Calculated properties

- [ZnCl3(H2O)]⁻ = [ZnCl3(OH)]²⁻ + H⁺ (aqueous): r²SCAN-D4/SMD//B3LYP-D4 with no outer waters and a literature proton hydration energy (remark: the same calculation in ωB97M-V/SMD missed its lab check; the method's mean absolute error on like measurements is 4.0 log units) pKa value at 25 °C 12.6
- [AsO2(HO2)(OH)]⁻ = [AsO3(HO2)]²⁻ + H⁺ (aqueous), ligand, in any protonation state: peroxide: PBE0-D3(BJ)/SMD//B3LYP-D4 with no outer waters and a literature proton hydration energy (remark: the same calculation in ωB97M-V/SMD missed its lab check; the method's mean absolute error on like measurements is 4.1 log units) pKa value at 25 °C 13.7
- loss of H⁺ from C7H6O3 to give C7H5O3⁻ in water, ligand, in any protonation state: salicylate: ωB97M-V/SMD//B3LYP-D4 with no outer waters and a literature proton hydration energy (remark: this method missed its lab check; the method's mean absolute error on like measurements is 3.0 log units) pKa value at 25 °C 3.0, standard Gibbs free energy of reaction at 25 °C 17.4 kJ/mol
- the aqueous equilibrium [Cu(C3H4N2)(H2O)3]⁺ ⇌ [Cu(C3H4N2)(OH)] + 2 H2O + H⁺, ligand, in any protonation state: pyrazole: DLPNO-CCSD(T)/CBS//B3LYP-D4 plus ωB97M-V/SMD solvation with no outer waters and a literature proton hydration energy (remark: the same calculation in ωB97M-V/SMD missed its lab check; the method's mean absolute error on like measurements is 4.4 log units) pKa value at 25 °C 2.9
- the aqueous equilibrium [Ce(SO4)2(H2O)6]⁻ ⇌ [Ce(SO4)2(OH)(H2O)5]²⁻ + H⁺, ligand, in any protonation state: sulfate: PBE0-D3(BJ)/SMD//B3LYP-D4 with 12 explicit outer waters (remark: the same calculation in ωB97M-V/SMD missed its lab check; the method's mean absolute error on like measurements is 2.2 log units) pKa value at 25 °C 10.8
- H⁺ release from [Y(NH3)(H2O)7]³⁺ to form [Y(NH3)(OH)(H2O)6]²⁺ in aqueous solution: PBE0-D3(BJ)/SMD//B3LYP-D4 with no outer waters and a literature proton hydration energy (remark: the same calculation in ωB97M-V/SMD missed its lab check; the method's mean absolute error on like measurements is 4.1 log units) pKa value at 25 °C 9.8
- [SbF3(OH)]⁻ + H2O = [SbF3(OH)2]²⁻ + H⁺ (aqueous): PBE0-D3(BJ)/SMD//B3LYP-D4 with no outer waters and a literature proton hydration energy (remark: the same calculation in ωB97M-V/SMD missed its lab check; the method's mean absolute error on like measurements is 4.1 log units) pKa value at 25 °C 21.2
- reaction [Ru(NH2OH)(H2O)5]²⁺ ⇌ [Ru(NH2OH)(OH)(H2O)4]⁺ + H⁺ in aqueous solution, ligand, in any protonation state: hydroxylamine: ωB97M-V/C-PCM//B3LYP-D4 with no outer waters and a literature proton hydration energy (remark: the same calculation in ωB97M-V/SMD missed its lab check) pKa value at 25 °C 4.6
- aqueous acid–base equilibrium [Cu(C2O4)(H2O)4] ⇌ [Cu(C2O4)(OH)(H2O)2]⁻ + H⁺ + H2O, ligand, in any protonation state: oxalate: LC-ωPBE-D3(BJ)/SMD//B3LYP-D4 with no outer waters and a literature proton hydration energy (remark: the same calculation in ωB97M-V/SMD missed its lab check; the method's mean absolute error on like measurements is 4.1 log units) pKa value at 25 °C 8.6
- loss of H⁺ and H2O from [YCl2(H2O)6]⁺ to give [YCl2(OH)(H2O)4] in water: ωB97M-V/C-PCM//B3LYP-D4 with no outer waters and a literature proton hydration energy (remark: the same calculation in ωB97M-V/SMD missed its lab check) pKa value at 25 °C 6.5
- the aqueous equilibrium [Ag(HSO4)(H2O)3] ⇌ [Ag(SO4)(H2O)3]⁻ + H⁺, ligand, in any protonation state: sulfate: ωB97M-V/SMD//B3LYP-D4 with 12 explicit outer waters plus a DLPNO-CCSD(T) correction found without them (remark: the same calculation in ωB97M-V/SMD missed its lab check; the method's mean absolute error on like measurements is 1.9 log units) pKa value at 25 °C 2.2
- ionization of C3H6NO2S⁻ to its conjugate base C3H5NO2S²⁻ and H⁺ in aqueous solution, ligand, in any protonation state: L-cysteinate: ωB97M-V/SMD//B3LYP-D4 with no outer waters and a literature proton hydration energy (remark: this method missed its lab check; the method's mean absolute error on like measurements is 3.0 log units) pKa value at 25 °C 17.7, standard Gibbs free energy of reaction at 25 °C 101.0 kJ/mol
- ionization of [Cu(OH)3(H2O)] in water to its conjugate base [Cu(OH)4]⁻ and H⁺: PBE0-D3(BJ)/SMD//B3LYP-D4 with no outer waters and a literature proton hydration energy (remark: the same calculation in ωB97M-V/SMD missed its lab check; the method's mean absolute error on like measurements is 4.1 log units) pKa value at 25 °C 4.5
- aqueous equilibrium C10H13N2O8³⁻ ⇌ C10H12N2O8⁴⁻ + H⁺, ligand, in any protonation state: ethylenediaminetetraacetate: PBE0-D3(BJ)/SMD//B3LYP-D4 with 12 explicit outer waters (remark: the method's mean absolute error on like measurements is 1.6 log units) pKa value at 25 °C 16.1
- the aqueous equilibrium [Y(OH)2(H2O)5]⁺ ⇌ [Y(OH)3(H2O)4] + H⁺: r²SCAN-D4/SMD//B3LYP-D4 with 12 explicit outer waters (remark: the same calculation in ωB97M-V/SMD missed its lab check; the method's mean absolute error on like measurements is 2.6 log units) pKa value at 25 °C 8.4
- loss of H⁺ from C2H2O4 to give C2HO4⁻ in water, ligand, in any protonation state: oxalate: r²SCAN-D4/SMD//B3LYP-D4 with no outer waters and a literature proton hydration energy (remark: the same calculation in ωB97M-V/SMD missed its lab check; the method's mean absolute error on like measurements is 3.4 log units) pKa value at 25 °C -0.6